First-principles data

4H-SiC in P63mc, No. 186, As substitutional on Si next to a C-site vacancy, hexagonal Si site plus cubic (k) C site, M(q = +3) = 0 μ_B, M(q = +2) = 1 μ_B / HISS (remark: the pair isn't bound at some charges; other motions may carry the capture; such barriers missed their lab check, and real ones can be far lower) / Eb (Marcus), electron capture, q = +3: 1.72 eV
an isolated pair of neutral N and Cr atoms, lowest electronic state found, classical scattering by the repulsive part of the potential, by centre-of-mass energy / scalar-relativistic r2SCAN (remark: not checked against measurements) / momentum-transfer cross section at 100 eV: 1.88 Å² / momentum-transfer cross section at 300 eV: 1.13 Å² / momentum-transfer cross section at 1000 eV: 0.535 Å² / momentum-transfer cross section at 3000 eV: 0.219 Å²
ZrO2 in P42/nmc, No. 137, tetragonal structure, in tension along [001], other stresses relaxed / r2SCAN meta-GGA (remark: past the first instability in r2SCAN) / volume change at 5% tensile strain: 4.0 % / volume change at 7.5% tensile strain: 6.1 % / volume change at 10% tensile strain: 8.3 % / volume change at 12.5% tensile strain: 10.4 % / volume change at 15% tensile strain: 12.5 % / volume change at 17.5% tensile strain: 14.7 %
amorphous SiN:H network in which H makes up 20% of the atoms (Si44N62H26 cell), one NH3 molecule, single-cell bottleneck in a ring containing 8 silicon and 8 nitrogen atoms, center-to-nearest-atom distance 1.26 Å in the pristine glass, closest approach 1.48 Å between H and N / r2SCAN+rVV10 (remark: the glass is a bond-switching model; for the intact gas, which may also react with the glass) / diffusion jump length λ: 4.3 Å / maximum displacement of any glass atom between the initial and final states of the hop: 0.9 Å / energy barrier for that single jump from its higher-energy side at coarser settings: 1.37 eV / single-hop migration barrier from the deeper site (coarser settings): 1.98 eV
rutile SnO2 in P42/mnm, No. 136, Zn substitutional on Sn, charge -2, atom: O with 2 Sn at 1.99 to 2.01 Å and 1 Zn at 2.11 Å, 2.1 Å from the defect / HSE06 ΔSCF on r2SCAN geometries (remark: such values missed their lab check) / change in oxygen 1s binding energy from its perfect-crystal value: -1.54 eV
Si0.5Ge0.5(100)-(2×1):H (one H per dimer atom), etch step (*Si)Si(OH)3 + H2O(g) → *SiH + Si(OH)4(g) (H2O breaking the last Si-Si back bond; once the site has reacted with 2 H2O), site: Si, initial bonds (Å): O 1.63, O 1.64, O 1.65, Si 2.36, bond broken: 2.36 Å, cell area: 1.22 nm² / r2SCAN+rVV10 (remark: one random arrangement of the alloy) / ΔE_ZPE, adsorbed reactant to TS: 0.00 eV / ΔZPE (separated reactants → TS): 0.10 eV / zero-point vibrational energy (ZPVE) correction to the pre-reaction adsorption energy: 0.1 eV
amorphous InGaZnO4 of low density (4.75 g/cm³), nearest metal to an H on metal at interstitial H (charge -1) / HSE06 ΔSCF on r2SCAN geometries (remark: not checked against measurements; a learned potential made the glass; without the cell's charged background, about 0.2 eV higher per unit of positive charge; some sites aren't minima in HSE06; some sites include a lasting rearrangement of the glass; most sites probably have a lower form) / Ga 2p BE shift vs. the defect-free film's Ga mean (average of 15 Ga sites): -0.32 eV / minimum Ga 2p core-level shift (CLS) across 15 Ga sites, referenced to the mean Ga binding energy in the defect-free film: -0.77 eV / Ga 2p core-level shift (CLS) from the mean Ga 2p BE of the defect-free film, maximum across the 15 sites that are Ga: -0.03 eV / ΔEB(Ga 2p) averaged over the 11 sites with a first coordination shell of 3 O and 1 H, measured from the mean Ga value in the film without defects: -0.32 eV / ΔEB(Ga 2p) averaged over the 4 sites with a first coordination shell of 4 O and 1 H, measured from the mean Ga value in the film without defects: -0.32 eV / In 3d BE shift vs. the defect-free film's In mean (average of 10 In sites): -0.23 eV
free-standing monolayer 1T-PtSe2 with one Pt vacancy and one adsorbed Mn atom, adsorption minimum, atom coming from beneath the sheet / r2SCAN+rVV10 (remark: the atom pulls one of the sheet's from its place) / Bader charge on the Mn atom: 1.11 e / local magnetic moment on the Mn atom from Hirshfeld partitioning: 3.65 μ_B / total magnetic moment: 3 μ_B / distance of closest approach between Mn and Se atoms: 2.47 Å
Si(100)-(2×1), with one H on each dimer atom, etch step (*Ge)(*Si)(*SiH)SiH + HCl(g) → (*Si)(*SiH)SiHCl + *GeH (HCl breaking the Si-Ge back bond; Ge in place of one of the site's Si neighbours), 1.18 nm² cell / RPBE//r2SCAN+rVV10 (remark: not checked against measurements) / binding energy of the reactant on the surface before reaction (negative if bound): 0.14 eV / product energy with respect to the separated reactants: 0.37 eV
OH-terminated amorphous SiO2 (4.1 OH nm⁻²), reaction O-H* + B2H6 → O-BH2* + BH3* + H2 (with further changes of bonds), 1.45 nm² slab cell, gas phase at 10 Pa / transition-state theory on rev-vdW-DF2//r2SCAN+rVV10 (remark: not checked against measurements; one patch of a glass that a learned potential made; other bonds change too; the slab has a lower form) / Ea,des of the gaseous product at 250 °C (Arrhenius): 0.04 eV / decadic logarithm of the rate constant for release of the gaseous product from the surface in s⁻¹ at 250 °C: 12.0
H-covered 4H-SiC(11-20), neutral P atom on Si's site, 1.07 nm² cell / r2SCAN+rVV10 / Bader charge of the P atom (in the top atomic layer): 2.55 e / Bader charge of the P atom (in the second atomic layer): 2.49 e / Bader charge of the P atom (in the third atomic layer): 2.52 e / Bader charge of the P atom (in the fourth atomic layer): 2.52 e / Bader charge of the P atom (in the fifth atomic layer): 2.49 e / Bader charge of the P atom (in the top atomic layer, without that site's H): 1.38 e
CH2CCHCCH(ads) → CHCCHCCH(ads) + H(ads) on CoAl(110) with mixed Al/Co termination / harmonic transition-state theory on optB88-vdW//rev-vdW-DF2 (remark: the same calculation in rev-vdW-DF2 missed its lab check on barriers) / log₁₀ of the forward rate constant kf (s⁻¹) at 200 °C: 8.5 / log₁₀ of the forward rate constant kf (s⁻¹) at 300 °C: 9.2 / log₁₀ of the forward rate constant kf (s⁻¹) at 400 °C: 9.8 / lg(k_rev/s⁻¹) at 300 °C, site-normalised, unit coverages: 5.3 / log10 of the reactive sticking coefficient at 300 °C: 0.0